{"formula": "Fe1 In1 Ru1 Ta1", "sg": "F-43m", "xc": "r2SCAN+rVV10", "mean atomic volume [Å³ per atom]": 15.3}
{"formula": "DyMnB4", "sg": "Pbam", "xc": "r²SCAN", "remark": "4f levels left out", "theoretical energy gap [eV]": 0.00}
{"formula": "Cu2 Hg1 Se4 Ti1", "sg": "P-42m", "xc": "r²SCAN", "ΔE_f [eV atom⁻¹]": -0.66}
{"formula": "Ge1 In1 S3", "sg": "P-31m", "xc": "r2SCAN+rVV10", "net magnetization [μB/atom]": 0.00}
{"formula": "C1 Cr3 N2", "sg": "P4/mmm", "xc": "r²SCAN", "max. atomic moment [Bohr magnetons]": 1.69, "spontaneous magnetization [T]": 0.04, "Fermi-level spin polarization magnitude [%]": 13}
{"formula": "Al1 Ga1 Ge1 N4 Zn1", "sg": "Pc", "xc": "r2SCAN's bands fitted to HSE06's (with spin-orbit coupling)", "E_g used (HSE06+SOC, < 0 for band overlap) [eV]": 3.72}
{"formula": "Zr8Ta3SbO26", "sg": "Pnc2", "case": "(101) surface", "xc": "r²SCAN", "surface energy γ [J m-2]": 1.73}
{"formula": "Co1 Fe3 Ir1 S13", "sg": "P2_1", "xc": "r²SCAN", "bulk modulus B [GPa]": 59}
{"formula": "N3 Sc1 Zr3", "sg": "Cm", "xc": "GGA-PBEsol", "bulk modulus B [GPa]": 196}
{"formula": "YGeSiH4BrF2", "sg": "P2/m", "xc": "r²SCAN", "theoretical Kane energy at the minimum direct band gap [eV]": 0.00}
{"formula": "Pt2 Ta1 Zn2 Zr1", "sg": "Pmmn", "xc": "r²SCAN", "net magnetization [μB/atom]": 0.00}
{"formula": "B2 Re1 Ta2", "sg": "P4/mbm", "xc": "Meep, on r2SCAN", "dense-line contrast of the mask [%]": 94.8, "best focus (BF) difference between two pitches on the photomask [nm]": 6.2}